Simulation summary

At the HSE06 on r2SCAN geometries level, an O atom (bonded to 1 In and 2 Ga; 2.95 Å from the defect) at an O vacancy (charge 0; the missing O was bonded to 3 Ga; nearest metals Ga at 1.2 Å, Ga at 1.7 Å, Ga at 3.0 Å, Zn at 3.1 Å and Ga at 3.5 Å) in amorphous oxide with a metal composition of In:Ga:Zn = 1:4:1 (remark: such values missed their lab check; a learned potential made the glass) shows a ¹⁷O C_Q of 2.84 MHz.

According to TASK, O vacancy close to the Si(001)/HfSiO4 interface (2.7 Å into the amorphous HfSiO4 from interface 1, the upper (001) face of Si against HfSiO4, at a site bonded to 2 Hf + 1 Si) (remark: one site in one model; a metastable level in HSE06; includes a wider rearrangement of the stack; not converged with the cell's size; a lower structure may be missing; the same calculation in HSE06 missed its lab check) has an Et − Ev (+2/+1), Si of 0.78 eV.

At the r²SCAN level, a sodium atom occupying an aluminum lattice site in AlSb (charge -2) shows a Na–Sb distance to the 4 nearest Sb neighbors of 2.84 Å and a Na–Sb bond-stretching force constant (4 nearest Sb neighbours) of 3.2 eV/Å².

According to LDA on r2SCAN+rVV10 geometries, a short-circuited oxide capacitor of tetragonal BaTiO3 (001) (P4mm) on SrRuO3(001) and under SrMoO3(001), both electrodes with SrO termination (17 cation planes thick, ending in TiO2, cubic perovskite SrRuO3 and cubic perovskite SrMoO3 strained to fit the film, abrupt single-domain model, polarized away from the top interface, reached by spontaneous reversal from the opposite polarity) (remark: not checked against measurements; sensitive to the k-mesh; sensitive to spin; a band edge is near the Fermi level in r2SCAN+rVV10, so carriers may spill into the film) has an out-of-plane E-field in the film (negative if depolarizing) of -0.8 MV/cm.

At the HSE06-D3(BJ)//r2SCAN+rVV10 level, the reaction CaBr* + F* + SiBr4(g) → CaBr2* + SiFBr3(g) at a top Ca atom (originally bonded to 7 F) on CaF2 (111) surface (1.52 nm² cell) (remark: not checked against measurements; a state may be metastable) shows a reaction energy of the ligand's uptake of -0.73 eV.

According to r2SCAN+rVV10//rev-vdW-DF2, the decomposition of surface-bound N2O to surface-bound N2 and O on Mo(110) with 10.7 coadsorbed CO per nm² (1.12 nm² cell) (remark: the same calculation in rev-vdW-DF2 missed its lab check on clean surfaces' barriers; an adsorbed state may be short-lived; the layer rearranges into a higher form than its reference, and a lower one may exist) has a reaction barrier measured from the adsorbed reactant of 0.20 eV.

At the PBE0-D3(BJ) on r2SCAN+rVV10 geometries level, the reaction Zn-O + H2O → Zn-OH + H-O of one molecule with one Zn-O bond in a-ZnSnO3 (mean over 3 typical bonds) (remark: barely checked against measurements; a learned potential made the glass; probably about 0.2 eV too low, to judge by coupled cluster on molecules; the search is unsure in glasses with a metal; a higher saddle may lie on the way; at some sites the energy may include a settling of the glass; at some sites the H passes by way of another atom) shows an energy of the transition state with respect to the separated reactants (free molecule and glass) of 1.40 eV.

At the LAK ΔSCF on r2SCAN geometries level, an O atom (neighbours Ga at 1.87 Å (which has 4 O), Ga at 1.89 Å (4 O), Zn at 2.10 Å (4 O); 2.52 Å from the defect) at an O vacancy with one H 3.9 Å away (charge -1; as H on metal; the missing O was bonded to 2 Ga and 1 Zn; the metals nearest to the vacant site are Zn at 1.2 Å, Ga at 1.8 Å, Ga at 2.2 Å, Zn at 3.1 Å and Zn at 3.6 Å) in amorphous oxide with a metal composition of In:Ga:Zn = 1:3:2 (remark: not checked against measurements; a learned potential made the glass; metals trap two of the electrons, and in HSE06 such forms are almost never as stable as charge +1; includes a lasting rearrangement of the glass; without the cell's charged background, about 0.2 eV higher per unit of positive charge) shows a ΔBE(O 1s) relative to the O mean in the defect-free film of 0.19 eV.